{"formula": "2H-molybdenum diselenide", "sg": "P63/mmc", "case": "Na_Mo, 1 in 8", "xc": "PBEsol+DMFT", "largest long-lived d-shell local moment in the paramagnetic state [Bohr magnetons]": 0.411, "max. instantaneous d moment [Bohr magnetons]": 1.803}
{"formula": "hafnium disulfide", "sg": "R-3m", "case": "atomically thin sheet, 1 layer", "xc": "optB88-vdW", "me* [mₑ]": 0.41}